Compound; Symmetry; Case; Functional; Result
SnSi₃; P3m1; uniaxial strain ∥ [11-20]: +1.6%; DFT (LDA); "energy relative to the unstrained cell 1.876 meV/atom; uniaxial stress, positive in tension 1.817 GPa"
ZrSSe; -; two-dimensional crystal, biaxial in-plane strain ε = +2%; SevenNet-l3i5+D3(BJ) (machine-learned potential); "energy relative to the unstrained cell 7.608 meV/atom; mean in-plane stress, positive in tension 1.477 N/m"
SrCa₂F₆; P-3m1; (0001)-plane biaxial strain: -2.4%; DFT-PBE; "energy relative to the unstrained cell 6.323 meV/atom; mean in-plane stress, positive in tension -2.827 GPa"
Ge₂Si; I-4m2; (110)-plane biaxial strain: -1%; GFN1-xTB (tight binding); "energy relative to the unstrained cell 1.680 meV/atom; mean in-plane stress, positive in tension -1.154 GPa"
Sn3SSe5; R3; -1.5% biaxial strain in the (0001) plane; PET-OMAD-S+D3(BJ) (machine-learned potential); "energy relative to the unstrained cell 3.189 meV/atom; mean in-plane stress, positive in tension -1.520 GPa"
W₂S₃Te; P3m1; uniaxial strain ∥ [1-100]: -1.2%; SevenNet-l3i5+D3(BJ) (machine-learned potential); "energy relative to the unstrained cell 0.999 meV/atom; uniaxial stress, positive in tension -1.408 GPa"
Ge₂InSbTe₅; P3m1; uniaxial strain ∥ [1-100]: -1.5%; rVV10; "energy relative to the unstrained cell 0.882 meV/atom; uniaxial stress, positive in tension -0.594 GPa"
carbon; -; two-dimensional crystal, uniaxial strain of +2.4% in the sheet plane, transverse to the shortest primitive vector; LCBOP (force field); "energy relative to the unstrained cell 14.13 meV/atom; uniaxial stress, positive in tension 7.084 N/m"
Ag₂Cu₂Al; R3m; (0001)-plane biaxial strain: +1.6%; PET-OMAD-S (machine-learned potential); "energy relative to the unstrained cell 4.490 meV/atom; mean in-plane stress, positive in tension 2.994 GPa"
WZrS₄; -; two-dimensional crystal, uniaxial strain of +1% in the sheet plane, transverse to the shortest primitive vector; GFN1-xTB (tight binding); "energy relative to the unstrained cell 0.447 meV/atom; uniaxial stress, positive in tension 0.601 N/m"
IrMoO₅; Amm2; biaxially strained by +1.6% in the (001) plane, cell otherwise fixed; SevenNet-0 (machine-learned potential); "energy relative to the unstrained cell 10.08 meV/atom; mean in-plane stress, positive in tension 7.021 GPa"
Cr2IBr5; -; sheet, +2% biaxial strain in its plane; PET-OMat-S (machine-learned potential); "energy relative to the unstrained cell 4.238 meV/atom; mean in-plane stress, positive in tension 0.706 N/m"
Sc₂InAl₃Mg₃O₁₂; Cm; biaxially strained by +1.5% in the (001) plane, cell otherwise fixed; DFT-r2SCAN; "energy relative to the unstrained cell 5.704 meV/atom; mean in-plane stress, positive in tension 5.832 GPa"
SiGe3; P-6m2; +2% uniaxial strain along [1-100], other dimensions held; Tersoff (force field); "energy relative to the unstrained cell 4.328 meV/atom; uniaxial stress, positive in tension 3.118 GPa"
Co₃Au₃Sn₂; Amm2; uniaxial strain ∥ [100]: -1%; MACE-MPA-0 (machine-learned potential); "energy relative to the unstrained cell 0.188 meV/atom; uniaxial stress, positive in tension -0.370 GPa"
MgInAlO₄; R3m; uniaxial strain ∥ [0001]: +0.5%; SevenNet-l3i5 (machine-learned potential); "energy relative to the unstrained cell 0.160 meV/atom; uniaxial stress, positive in tension 0.903 GPa"
TiSi₂O₆; C2; (100)-plane biaxial strain: -0.5%; MACE-MPA-0 (machine-learned potential); "energy relative to the unstrained cell 0.179 meV/atom; mean in-plane stress, positive in tension -0.382 GPa"
In₅PAs₄; Cm; biaxially strained by -4.5% in the (001) plane, cell otherwise fixed; AM05; "energy relative to the unstrained cell 51.23 meV/atom; mean in-plane stress, positive in tension -7.162 GPa"
scandium aluminate; R32; (11-20)-plane biaxial strain: -0.75%; MACE-MPA-0+D3(BJ) (machine-learned potential); "energy relative to the unstrained cell 1.270 meV/atom; mean in-plane stress, positive in tension -2.710 GPa"
TiTa₂W₃; P2/m; (100)-plane biaxial strain: +1.2%; EAM (force field); "energy relative to the unstrained cell 6.116 meV/atom; mean in-plane stress, positive in tension 4.814 GPa"
ScAu2FeO4; C2/m; -0.5% biaxial strain in the (001) plane; SevenNet-0 (machine-learned potential); "energy relative to the unstrained cell 0.439 meV/atom; mean in-plane stress, positive in tension -1.019 GPa"
TiPtSi; F-43m; (001)-plane biaxial strain: -2.4%; PW91; "energy relative to the unstrained cell 12.82 meV/atom; mean in-plane stress, positive in tension -4.809 GPa"
ScInAlN₃; P3m1; (0001)-plane biaxial strain: -1%; DFT-PBEsol; "energy relative to the unstrained cell 3.553 meV/atom; mean in-plane stress, positive in tension -5.142 GPa"
TiNbVN3; P3m1; -0.8% biaxial strain in the (11-20) plane; CHGNet 0.3.0 (machine-learned potential); "energy relative to the unstrained cell 1.476 meV/atom; mean in-plane stress, positive in tension -2.917 GPa"